Computed values

formula	space group	system	method	result
TaRbOBr2Cl2	C2	-	r2SCAN+rVV10	ΔE_hull 23 meV per atom; cohesive energy 4.48 eV/atom; density 4.55 g/cc; spin-orbit-corrected formation energy per atom -1.967 eV/atom
Y2MgPt3Ga4	P-4m2	-	r2SCAN meta-GGA	imaginary part of the interband dielectric function at 0.5 eV 100; imaginary part of the interband dielectric function at 0.75 eV 53; imaginary part of the interband dielectric function at 1 eV 30; imaginary part of the interband dielectric function at 1.25 eV 21; imaginary part of the interband dielectric function at 1.5 eV 19; imaginary part of the interband dielectric function at 2 eV 10
Al2La4O9	P2_1/c	-	r2SCAN meta-GGA	closest Al–O contact distance 1.74 Å; closest La–O contact distance 2.34 Å
Al2Te5	C2/m	-	r2SCAN+rVV10	single-crystal elastic constant C46 -1.8 GPa
AlTa	P2_1/m	-	r2SCAN meta-GGA	imaginary part of the interband dielectric function at 3 eV 20; imaginary part of the interband dielectric function at 5 eV 11
Ta3Nb2	I4/mmm	-	r2SCAN meta-GGA	CIE 1976 lightness 72; CIELAB red-green coordinate a* 5; CIELAB b* -4; chroma (C*ab) 7
TlK2RbBr6	R3	-	r2SCAN+rVV10	ΔE_hull 45 meV per atom; cohesive energy 2.80 eV/atom; density 3.71 g/cc; spin-orbit-corrected formation energy per atom -1.394 eV/atom
Y6As2Te3S	C2/m	-	r2SCAN+rVV10	bulk modulus 77 GPa
Li2YAcTe4	P2/m	-	r2SCAN+rVV10	electron density-of-states effective mass 0.60 m_e; conduction-band effective DOS at room temperature 1.2e+19 cm⁻³; energy difference between the first and second conduction bands 0.10 eV; hole effective mass mh* 0.63 m_e; valence band DOS mass 1.3 m_e; effective DOS Nv (T = 300 K) 3.5e+19 cm⁻³
Gd4Ba3O9	R32	155Gd Mössbauer spectrum	r2SCAN meta-GGA	average isomer shift relative to the SmPd3 source 0.44 mm/s
Y4SiCSb	Cmcm	-	r2SCAN meta-GGA	size of the Sb NMR quadrupolar coupling CQ 131 MHz; highest ν_NQR(Sb) 39.3 MHz
Ni4RhCu3	P2/c	-	r2SCAN meta-GGA	saturation magnetic polarisation Js 0.41 T; spin polarization at EF -58 %